Calculated properties

With ωB97X-D3(BJ), we obtain for the homogeneous gas-phase protolytic reaction between AlCl3 and CH3CH2OH producing Al(CH3CH2O)Cl2 and HCl a newly formed Al–O bond distance in product 1 of 1.67 angstrom, a Mayer bond index for the Al-O bond formed in the first product of 1.26, a Hirshfeld stockholder charge on the first product's aluminum atom of 0.60 e, a length of the newly formed H–Cl bond in the second product of 1.28 angstrom and a Mayer bond order of the new H-Cl bond in the second product of 0.99.
With ωB97X-D3(BJ), we obtain for the product complex of the gas-phase ligand exchange Cu(dmap)2 + AlH(CH3)2 → CuH(dmap) + Al(dmap)(CH3)2 (doublet; dmap: 1-dimethylamino-2-propoxide) a distance between the Al and O atoms that become bonded in the reaction of 1.85 angstrom and a Mayer bond index of the Al-O bond that the reaction creates of 0.85.
With ωB97X-D3(BJ), we obtain for the gas-phase conversion of Al(C$_{2}$H$_{5}$)$_{2}$(OH) to Al(C$_{2}$H$_{5}$)(OH)$_{2}$ via protonolysis by H$_{2}$O with release of C$_{2}$H$_{6}$ a newly formed Al–O bond distance in product 1 of 1.70 angstrom, a Mayer bond index for the Al-O bond formed in the first product of 1.22, a Hirshfeld stockholder charge on the first product's aluminum atom of 0.65 e, a length of the newly formed H–C bond in the second product of 1.10 angstrom and a Mayer bond order of the new H-C bond in the second product of 0.98.
Calculations on the transition state of the gas-phase ligand exchange Ir(acac)(cod) + Al(CH3)3 → Ir(CH3)(cod) + Al(acac)(CH3)2 (singlet path, step 2 of 2; acac: acetylacetonate, cod: 1,5-cyclooctadiene) with ωB97X-D3(BJ) yield a distance between the Al and O atoms that become bonded in the reaction of 1.88 angstrom and a Mayer bond index of the Al-O bond that the reaction creates of 0.77.
With ωB97X-D3(BJ), we obtain for the product complex of the gas-phase ligand exchange Rh(acac)(cod) + AlH(CH3)2 → RhH(cod) + Al(acac)(CH3)2 (singlet; acac: acetylacetonate, cod: 1,5-cyclooctadiene) a distance between the Al and O atoms that become bonded in the reaction of 1.87 angstrom and a Mayer bond index of the Al-O bond that the reaction creates of 1.34.